When a sheet of In3GaTe4 (indium gallium telluride) is calculated with HSE06, the CBM depth below vacuum is 3.81 eV.

We ran r²SCAN on a (10-10) film of Cs2CaCdI6 (cesium calcium cadmium iodide) (roughly 7 Å in thickness, outermost I sites occupied by Cl) and found that its ionisation energy is 5.57 eV.

When La2InGaO6 (lanthanum indium gallium oxide) in C2/m is calculated with r²SCAN (remark: doubtful: the cell and its end members may not have kept one structure), the ΔH_mix relative to LaInO3 (Imma) and LaGaO3 (Imma) is 14.01 meV atom⁻¹.

When a neutral sodium vacancy defect in a sheet of TaNaOCl4 (relative to the pure elements, supercell of 28 atoms) is calculated with PET-OMat-S+D3(BJ) (machine-learned potential), the E_form is 3.38 eV.

When a neutral tellurium-on-antimony antisite (next to 2 Se and 4 Te) in a sheet of Sb2SeTe2 (supercell of 20 atoms) is calculated with HISS (remark: doubtful), the calculated max. energy gap near EF is 0.292 eV and the total spin moment per cell is 0.999 μB.

We ran PBEsol on a lead-on-tin substitution in BaIn2Ir4Sn4 intermetallic in I-42m (1 out of 12) and found that its substitution energy E_sub is 0.83 eV.

When Cs2AgCl (cesium silver chloride) in Cmcm is calculated with PBEsol, the calculated electronic gap between occupied and empty levels is 0.000 eV.

When Pt4Ta4SiGe3 in Cm is calculated with r²SCAN, the bulk modulus K is 200 GPa.